DFT results

With MS-PBEl, we obtain for permingeatite (Cu3SbSe4) a density of states within about 0.2 eV of the Fermi level of 0.287 states/eV per atom. Calculations on TaPt2S3Se3 (space group P3m1, No. 156) (under uniaxial strain of -0.8% in the [1-100] direction) with optB86b-vdW yield a density of states within about 0.2 eV of the Fermi level of 0.253 states/eV per atom. With MS2, we obtain for LaCuGaAl2 (space group Imm2) (on the lattice of LaPdGaAl2) a density of states within about 0.2 eV of the Fermi level of 0.291 states/eV per atom. Calculations on MoZn2 (space group R-3m, No. 166) (in the MoPd2 lattice) with r²SCAN yield a density of states within about 0.2 eV of the Fermi level of 0.499 states/eV per atom, a mean Fermi velocity of 5.081 10⁵ m/s, a Drude plasma energy (mean over directions) of 5.105 eV, a Drude plasma energy (in the basal plane) of 5.493 eV, a Drude plasma energy (along c) of 4.224 eV and a resistivity times mean free path, ρλ (mean over directions) of 10.80 10⁻¹⁶ Ω m².